Simulation summary

PBE0-D3(BJ)//ωB97X-D3(BJ) predicts that the gas-phase dissociative ionization e⁻ + MoCl3(NEtMe) → MoCl3⁺ + NEtMe + 2 e⁻ (remark: not checked against measurements) has a thermodynamic threshold (T = 0 K) of 11.81 eV.

r2SCAN-D4//ωB97X-D3(BJ) predicts that the dissociative attachment of a free electron to AlCl₂(OH) (gas phase, products AlCl(OH)⁻ and Cl) (remark: not checked against measurements) has a thermodynamic threshold (T = 0 K) of 3.21 eV.

PBE0-D3(BJ)//ωB97X-D3(BJ) gives the gas-phase ion-pair formation e⁻ + P(vinyl)3 → P(vinyl)2⁺ + C2H3⁻ + e⁻ (remark: not checked against measurements) a thermodynamic threshold (T = 0 K) of 9.98 eV.

CCSD(T)//ωB97X-D3(BJ) predicts that the gas-phase reaction e + TeCl(NH<sub>2</sub>) → Te(NH<sub>2</sub>) + Cl⁺ + 2e (remark: not checked against measurements) has a thermodynamic threshold (T = 0 K) of 15.65 eV.

PBE0-D3(BJ)//ωB97X-D3(BJ) predicts that the gas-phase dissociative electron attachment e⁻ + BMe(NEtMe) → B(NEtMe) + CH3⁻ (remark: not checked against measurements) has a thermodynamic threshold (T = 0 K) of 3.22 eV.

ωB97M-V//ωB97X-D3(BJ) predicts that the gas-phase dissociative ionization e⁻ + TaCl5(OH2) → TaCl4(OH2)⁺ + Cl + 2 e⁻ (remark: not checked against measurements) has a thermodynamic threshold (T = 0 K) of 10.49 eV.

PBE0-D3(BJ)//ωB97X-D3(BJ) gives the dissociative (e,2e) ionization of gas-phase RhF(CO)<sub>2</sub> to CO⁺ and neutral RhF(CO) (remark: not checked against measurements; a ground state's spin is unsure) a thermodynamic threshold (T = 0 K) of 15.90 eV.

r2SCAN-D4//ωB97X-D3(BJ) gives the gas-phase dissociative electron attachment e⁻ + MoCl4(OEt) → MoCl3(OEt) + Cl⁻ (remark: not checked against measurements) a thermodynamic threshold (T = 0 K) of -0.95 eV.

ωB97M-V//ωB97X-D3(BJ) predicts that the gas-phase dissociative ionization e⁻ + SiH(NEt2)2 → SiH(NEt2) + NEt2⁺ (rearranged) + 2 e⁻ (remark: not checked against measurements) has a thermodynamic threshold (T = 0 K) of 7.14 eV.

B2GP-PLYP-D3(BJ)//ωB97X-D3(BJ) gives the gas-phase dissociative ionization e⁻ + InHFCl → InHF + Cl⁺ + 2 e⁻ (remark: not checked against measurements) a thermodynamic threshold (T = 0 K) of 16.73 eV.

CCSD(T)//ωB97X-D3(BJ) gives the PBr + O⁻ channel of DEA to gaseous POBr (remark: not checked against measurements) a thermodynamic threshold (T = 0 K) of 5.01 eV.

ωB97M-V//ωB97X-D3(BJ) gives the ReO<sub>2</sub>F<sub>2</sub> + F⁻ channel of DEA to gaseous ReO<sub>2</sub>F<sub>3</sub> (remark: not checked against measurements) a thermodynamic threshold (T = 0 K) of 0.65 eV.

ωB97M-V//ωB97X-D3(BJ) gives the gas-phase reaction e + AgCl(PH<sub>3</sub>) → Ag(PH<sub>3</sub>) + Cl⁺ + 2e (remark: not checked against measurements) a thermodynamic threshold (T = 0 K) of 17.37 eV.

r2SCAN-D4//ωB97X-D3(BJ) predicts that the gas-phase dissociative ionization e⁻ + Zn(allyl)2 → Zn(allyl) + allyl⁺ + 2 e⁻ (remark: not checked against measurements) has a thermodynamic threshold (T = 0 K) of 10.36 eV.

PBE0-D3(BJ)//ωB97X-D3(BJ) predicts that the SnFBr<sub>2</sub> + F⁻ channel of DEA to gaseous SnF<sub>2</sub>Br<sub>2</sub> (remark: not checked against measurements) has a thermodynamic threshold (T = 0 K) of 1.16 eV.

ωB97M-V//ωB97X-D3(BJ) gives the polar dissociation of an isolated PtF<sub>6</sub> molecule to PtF<sub>5</sub>⁺ and F⁻ by electron impact (remark: not checked against measurements) a thermodynamic threshold (T = 0 K) of 11.83 eV.

CCSD(T)//ωB97X-D3(BJ) predicts that the gas-phase dissociative electron attachment e⁻ + SiMe3(NHSiMe3) → SiMe2(NHSiMe3)⁻ + CH3 (remark: not checked against measurements) has a thermodynamic threshold (T = 0 K) of 2.84 eV.

ωB97M-V//ωB97X-D3(BJ) gives the gas-phase dissociative ionization e⁻ + Fe(acac) → Fe⁺ + acac + 2 e⁻ (acac: acetylacetonato) (remark: not checked against measurements; a ground state's spin is unsure) a thermodynamic threshold (T = 0 K) of 11.29 eV.

r2SCAN-D4//ωB97X-D3(BJ) gives the gas-phase DEA reaction e⁻ + SrF → Sr + F⁻ (remark: not checked against measurements) a thermodynamic threshold (T = 0 K) of 2.58 eV.

PBE0-D3(BJ)//ωB97X-D3(BJ) gives the polar dissociation of an isolated NiOI molecule to NiI⁺ and O⁻ by electron impact (remark: not checked against measurements; a ground state's spin is unsure) a thermodynamic threshold (T = 0 K) of 10.28 eV.

B2GP-PLYP-D3(BJ)//ωB97X-D3(BJ) predicts that the gas-phase dissociative electron attachment e⁻ + SBr → S + Br⁻ (remark: not checked against measurements) has a thermodynamic threshold (T = 0 K) of -0.84 eV.

r2SCAN-D4//ωB97X-D3(BJ) gives the dissociative (e,2e) ionization of gas-phase BH<sub>3</sub>(NH<sub>3</sub>) to NH<sub>3</sub>⁺ and neutral BH<sub>3</sub> (remark: not checked against measurements) a thermodynamic threshold (T = 0 K) of 11.17 eV.

PBE0-D3(BJ)//ωB97X-D3(BJ) predicts that the gas-phase ion-pair formation e⁻ + Ru(allyl)2(CO)2 → Ru(allyl)(CO)2⁻ + allyl⁺ + e⁻ (remark: not checked against measurements) has a thermodynamic threshold (T = 0 K) of 8.80 eV.

B2GP-PLYP-D3(BJ)//ωB97X-D3(BJ) gives the gas-phase ion-pair formation e⁻ + AlMe2(NEtMe) → AlMe(NEtMe)⁺ + CH3⁻ + e⁻ (remark: not checked against measurements) a thermodynamic threshold (T = 0 K) of 9.43 eV.